With DFT-PBEsol, we obtain for Bi<sub>2</sub>Ge<sub>2</sub>O<sub>7</sub> [Fd-3m] (+1.2% uniaxial strain along [001]) a volume of 12.0 Å^3/atom.

Calculations on trigonal NaMgYI6 [P312] with DFT-PBEsol yield an electron band mass of 0.63 m_e.

Calculations on lanthanum yttrium oxide [Imma] with DFT-r2SCAN yield a formation energy from the elements of -3.80 eV/atom.

Calculations on YCuS2 [C2/m] with DFT-r2SCAN yield a formation energy from the elements of -1.63 eV/atom.